Formula & Symmetry & Case & Theory & Remark & Electron affinity [eV] & observed \\
\hline
Ta2O5 (ditantalum pentoxide) & C2/m, no. 12 & (001) surface plane, t_film = 6.9 Å & LDA & - & 4.19 & Ta2O5 (phase not stated): electron affinity = 3.3 eV \\
LiInO2 (lithium indate) & R-3m, no. 166 & (11-20) surface plane, t_film = 9.5 Å & r2SCAN & - & 3.64 & - \\
ZnSiN2 (zinc silicon nitride) & P3m1, no. 156 & (11-20) surface plane, t_film = 7.6 Å & HSE06@PBE & - & 3.67 & - \\
ZnSiO3 (zinc metasilicate) & C2/m, no. 12 & (100) surface plane, t_film = 5.9 Å & LDA & - & 4.11 & - \\
HT-clinoenstatite magnesium metasilicate(001) surface & - & t_film = 4.9 Å & LDA & - & 2.67 & - \\
Rb2SnF6 (rubidium hexafluorostannate(IV)) & P-3m1, no. 164 & (11-20) surface plane, t_film = 9.3 Å & HSE06 & - & 2.76 & - \\
α-tin(II) oxide & - & two-dimensional crystal, 3L & rVV10 & - & 3.98 & SnO (P4/nmm): electron affinity = 3.8 eV (printed film about 4 nm thick, UPS) \\
rhombohedral dibismuth triselenide & - & two-dimensional crystal, 1-layer-thick film & HSE06@PBE & - & 4.82 & - \\
MgTa2O6 (magnesium ditantalate) & P42/mnm, no. 136 & (001) surface plane, t_film = 13.8 Å & PBEsol & - & 4.81 & - \\
beta-MgCl2 & P-3m1 & sheet, 1 layer & r2SCAN+rVV10 & - & 1.64 & - \\
In2SeS & P-3m1, no. 164 & two-dimensional crystal, 2L & LDA & - & 5.02 & - \\
InGaN2(010) surface & Pmc21, no. 26 & t_film = 5.8 Å & PBEsol & - & 4.31 & - \\
Si2AsP & - & two-dimensional crystal & SCAN & doubtful & 3.83 & - \\
Al2CS(11-20) surface & P3m1, no. 156 & t_film = 5.2 Å & HSE06@PBE & - & 3.41 & - \\
ZrNBr (zirconium nitride bromide) & - & P_{N} defect in a sheet, 1 of 8 replaced & PBE & doubtful & 4.70 & - \\
diamond cubic elemental silicon(001) surface & Fd-3m, no. 227 & 13.7-Å-thick slab passivated with hydrogen & PBE & - & 3.90 & - \\
AlBP2 & - & two-dimensional crystal & PBE & - & 3.51 & - \\
orthorhombic calcium dibromide(001) surface & - & t_film = 6.5 Å & PBE+D3(BJ) & - & 2.04 & - \\
wurtzite zinc telluride(11-20) surface & P63mc, no. 186 & t_film = 6.4 Å & HSE06@PBE & - & 3.25 & ZnTe (zincblende, F-43m): electron affinity = 3.53 eV \\
orthorhombic ZnGeN2 & Pna21 & (010) surface, 16.2 Å film & HSE06@PBE & - & 4.12 & - \\
InSe & - & sheet & vdW-DF-cx & - & 3.62 & - \\
LiGaSe2 (lithium gallium diselenide) & R3m, no. 160 & (11-20) surface plane, t_film = 4.1 Å & PBE & - & 3.68 & - \\
InGa2PAs2(100) surface & I-4m2, no. 119 & t_film = 4.0 Å & HSE06@PBE & - & 3.50 & - \\
Ga4Se3S & - & two-dimensional crystal & PBEsol & - & 3.82 & - \\
K4PtNiH4(110) surface & P4/mmm, no. 123 & t_film = 11.4 Å & PBEsol & - & 2.10 & - \\
InAl2Se2S & - & two-dimensional crystal & PBEsol & doubtful & 3.90 & - \\
RbO & Immm & (100) surface, 10.4 Å film & r2SCAN & - & 0.66 & - \\
BeSiCS & - & two-dimensional crystal & PBE & doubtful & 4.43 & - \\
HgSiN2(11-20) surface & P3m1, no. 156 & t_film = 7.8 Å & r2SCAN & doubtful: the cells may differ in a second way, such as a distortion that only some of them made, so their differences needn't come from the stated change & 5.28 & - \\
CaF2 & Pnma & (010) surface, 8.9 Å film & LDA & - & 0.76 & - \\
In2S3 (diindium trisulfide) & R-3c, no. 167 & (0001) surface plane, t_film = 5.9 Å & HSE06@PBE & - & 4.22 & - \\
HfZrSe4 & C2/m, no. 12 & two-dimensional crystal, 4L & LDA & - & 5.52 & - \\